First-principles data

bulk self-diffusion of copper by rev-vdW-DF2 (remark: the same calculation in r2SCAN missed its lab check) => activation energy including any defect formation 1.84 eV
Al self-diffusion along the Σ19 (331)[1-10] symmetric tilt grain boundary in fcc Al by RPBE (remark: the same calculation in r2SCAN missed its lab check; may depend on the cell's width) => activation energy including any defect formation (along [11-6]) 0.87 eV, activation energy in the easiest direction minus the bulk's -0.61 eV
Rh self-diffusion along the Σ9 (221)[1-10] symmetric tilt grain boundary in fcc Rh by DFT-PBEsol (remark: the same calculation in r2SCAN missed its lab check) => activation energy including any defect formation (along [1-10]) 2.35 eV, activation energy including any defect formation (along [11-4]) 2.35 eV, activation energy in the easiest direction minus the bulk's -1.72 eV
Ag self-diffusion in the plane of the Σ9 (221)[1-10] symmetric tilt GB of fcc Ag by RPBE (remark: the same calculation in r2SCAN missed its lab check) => activation energy including any defect formation (along [1-10]) 0.58 eV, activation energy including any defect formation (along [11-4]) 0.58 eV
intergranular diffusion of Cr along the Σ9 (221)[1-10] symmetric tilt boundary in fcc Au by DFT-PBEsol (remark: the same calculation in r2SCAN missed its lab check) => activation energy including any defect formation (along [1-10]) 1.17 eV, activation energy including any defect formation (along [11-4]) 1.17 eV